Simulation summary

## rearranged form of bare monoclinic HfO2(001), recoil ejection of Hf from the surface, Hf sitting 0.92 Å below the top atom, 5-fold coordinated to substrate O, kicked straight out along the normal, lateral cell area 1.06 nm², 0 K
r²SCAN molecular dynamics results
remark: not checked against measurements
outward E_kin of HfO2 after escape (estimate for 19.72 eV recoil): 5.80 eV
outward E_kin of HfO2 after escape (estimate for 32.86 eV recoil): 18.75 eV